Computed values

Q: What does LAK on r2SCAN geometries give for an O atom (bonded to 1 In, 1 Ga and 1 Zn at 1.79 to 2.14 Å) in InGaZnO<sub>4</sub> (amorphous, low density, 5.24 g/cm³) (pristine structure from quench run 8) (remark: such values missed their lab check; a learned potential made the glass)?
A: The ¹⁷O NMR quadrupolar coupling parameter C_Q is 3.62 MHz.